Simulation summary

With r2SCAN+U, we obtain for a neutral vacant Ti site in Ti₂VO₄ (P4₃22) a change of the net moment by a vacancy of 0.00 μB.
With r²SCAN, we obtain for a neutral vacant Mn site in MnAl₅ (P6̄2m) a change of the net moment by a vacancy of 2 μB.
Calculations on a neutral vacant O site in delafossite LaCuO₂ (R3̄m) with r²SCAN yield a change of the net moment by a vacancy of 0.00 μB.
With r2SCAN+rVV10, we obtain for a neutral vacant Ge site in GeSiTe₃ (P1̄) a change of the net moment by a vacancy of 0.00 μB.
With r²SCAN, we obtain for a neutral vacant Zr site in ZrNiAu (I4mm) a change of the net moment by a vacancy of 0.00 μB.
Calculations on a neutral Fe vacancy in calcite-type FeBO3 (R-3c) with r2SCAN+U yield a change of the net moment by a vacancy of 2 μB.
With r²SCAN, we obtain for a neutral vacant O site in PbNiO₃ (R3c) a change of the net moment by a vacancy of 0.01 μB.
Calculations on a neutral vacant Bi site in LaSnBi (Cmcm) with r2SCAN+rVV10 yield a change of the net moment by a vacancy of 0.00 μB.
With r2SCAN+rVV10, we obtain for a neutral vacant Te site in Bi₃SbTe₆ (R3̄m) a change of the net moment by a vacancy of 0.00 μB.
With r²SCAN, we obtain for a neutral vacant Al site in YAg₄Al₂ (I4/mmm) a change of the net moment by a vacancy of 0.00 μB.
Calculations on a neutral Te vacancy in NaTmTe2 (R-3m) with r2SCAN+rVV10 (remark: 4f moments left out) yield a change of the net moment by a vacancy of 0.00 μB.
With r²SCAN, we obtain for a neutral Ag vacancy in Ag2SiP2 (I-42d) a change of the net moment by a vacancy of 0.00 μB.
Calculations on a neutral vacant N site in Ti₃B₃N (Cmcm) with r²SCAN yield a change of the net moment by a vacancy of 0.00 μB.
With r2SCAN+rVV10, we obtain for a neutral vacant Se site in Cs₂Hg₃Se₄ (Ibam) a change of the net moment by a vacancy of 0.00 μB.
With r2SCAN+rVV10, we obtain for a neutral vacant Al site in CuHg₂AlTe₄ (Pmn2₁) a change of the net moment by a vacancy of 0.00 μB.
With r²SCAN, we obtain for a neutral vacant Co site in Fe₃Co₄Si (I4/mmm) a change of the net moment by a vacancy of -2.5 μB.
With r²SCAN, we obtain for a neutral Fe vacancy in Fe2Pt3Al (Cmmm) a change of the net moment by a vacancy of 3.6 μB.
With r2SCAN+rVV10, we obtain for a neutral Cd vacancy in Cd3Se2S (Cc) a change of the net moment by a vacancy of 0.00 μB.
With HSE, we obtain for a neutral vacant O site in CsAsTeO₆ (P312) a change of the net moment by a vacancy of 0.00 μB.
Calculations on a neutral O vacancy in BaSr5O6 (C2/m) with r²SCAN yield a change of the net moment by a vacancy of 0.00 μB.
With GGA-PBEsol, we obtain for a neutral vacant Pt site in Sr₃Pt₂Zn (Pnma) a change of the net moment by a vacancy of 0.00 μB.
With r²SCAN, we obtain for a neutral vacant La site in LaRhGe (P2₁/c) a change of the net moment by a vacancy of 0.00 μB.
With r2SCAN+rVV10, we obtain for a neutral vacant Zn site in RbZnScTe₃ (Cmcm) a change of the net moment by a vacancy of 0.00 μB.
With r²SCAN, we obtain for a neutral vacant O site in Ca₃SiO₅ (P6₃mc) a change of the net moment by a vacancy of 0.00 μB.